monoclinic RuLaBa2O6 (space group C2/m, #12), (111) surface plane
functional: DFT (r2SCAN)
ionization potential: 4.84 eV

rhombohedral Ba3SeO6 (space group R-3, #148), (11-20) surface plane
functional: DFT (r2SCAN)
ionization potential: 5.27 eV

chalcopyrite SnZnAs2 (space group I-42d, #122), (110) surface plane
functional: r²SCAN+rVV10
ionization potential: 5.07 eV

orthorhombic TiGa2O5 (space group Cmcm, #63), (011) surface plane
functional: DFT (r2SCAN)
ionization potential: 7.09 eV

monoclinic TaErO4 (space group C2/c, #15), (010) surface plane
functional: DFT (r2SCAN)
remark: 4f levels left out
ionization potential: 8.00 eV

orthorhombic perovskite AlErO3, (121) surface plane
functional: DFT (r2SCAN)
remark: 4f levels left out
ionization potential: 6.69 eV

orthorhombic Ni5GeO10B2 (space group Pmc2_1, #26), (120) surface plane
functional: r²SCAN+U
ionization potential: 4.77 eV

RbTlSe3 (space group P21/c), (100) surface
functional: DFT (r2SCAN)
ionization potential: 5.05 eV